DFT results

Formula, Symmetry, Method, Result
La2Y3Co2, No. 12, r2SCAN, magnetic polarization J 0.025 T; spin polarization at the Fermi level -9 %
Pb2TiO(SeO3)2ClF, P21, r2SCAN, bulk modulus K 42 GPa
Na2BaOsO5, No. 71, r2SCAN, Os-projected spin moment magnitude from a calculation with spin-orbit coupling 0.70 Bohr magnetons
NiRh4Ir5, No. 123, r2SCAN, free-carrier plasma frequency 8.20 eV; rms band velocity at the Fermi level 5.83 ×10⁵ m/s; ρ_0 × λ 4.51 ×10⁻¹⁶ Ω m²; lowest plasma frequency ω_p 7.26 eV; largest principal plasma frequency 8.63 eV; resistivity × MFP along the best axis 4.06 ×10⁻¹⁶ Ω m²
Mo2MnB2, No. 127, r2SCAN, largest magnetic moment from the spin density integrated over an atomic sphere 2.75 Bohr magnetons; energy change from the most favourable altermagnetic order to the most favourable competing order -32 meV per magnetic atom
Sc2Mg3Pd4, No. 164, r2SCAN, computed energy band gap 0.00 eV
SrAg3Au, I4mm, r2SCAN, bandwidth of hyperbolic dispersion 0.00 eV; mean imaginary part of the interband dielectric function from 800 to 2500 nm 31
YIr2GaB, No. 63, r2SCAN, minimum iridium–boron bond distance d_min 1.90 Å; minimum iridium–gallium bond distance d_min 2.54 Å; minimum yttrium–boron bond distance d_min 2.76 Å
NbFeRuGa, No. 216, r2SCAN + spin-orbit coupling, anisotropy constant K 0.041 MJ/m³; MAE 0.014 meV per magnetic atom
C12H14CdCl2N2, P21/c, r2SCAN, r2SCAN band gap before spin-orbit correction 3.76 eV
Sc2Ga3Al, P63/mmc, r2SCAN, ρλ product along the least favorable axis 15.6 ×10⁻¹⁶ Ω m²
Ho2RhIn8, No. 123, r2SCAN, mean Ho Bader volume 17.9 Å3; mean Rh Bader volume 21.2 Å3; mean In Bader volume 24.7 Å3
Ca8PdCu2, No. 8, r2SCAN, ρλ product along the least favorable axis 32.3 ×10⁻¹⁶ Ω m²
Cu3AsS4, P-43m, r2SCAN, bare intraband plasma frequency ħω_p 2.12 eV; solar absorptivity of the opaque material 69 %; visible light transmittance of a 10 nm film 52 %; mean imaginary part of the interband dielectric function from 800 to 2500 nm 9.4
LuInO3, No. 62, r2SCAN, E(VB) − E(VB−1) 0.07 eV
Y4SnBi3, No. 221, r2SCAN+rVV10, mean Y Bader volume 17.6 Å3; mean Sn Bader volume 43.6 Å3; mean Bi Bader volume 44.2 Å3